| compound | symmetry | case | functional | remark | result |
|---|---|---|---|---|---|
| tetragonal CS2 | P4_2/mnm, #136 | (001) in-plane biaxial strain of +1.5% | vdW-DF | doubtful | effective mass of electrons 1.71 m_0 |
| hexagonal InB2P3 | P6_3/m, #176 | - | HISS | - | computed E_gap 0.00 eV |
| tetragonal ZnBe4S5 | I-4m2, #119 | - | PET-OMat-S+D3(BJ) (machine-learned potential) | without LO-TO splitting | ω_max(Γ) 656 1/cm |
| rhombohedral CsSbTe2 | R3m, #160 | [0001]–[11-20] shear strain: +3.6% | LDA | doubtful | direction-averaged hole mass mh (harmonic mean) 1.327 m_0 |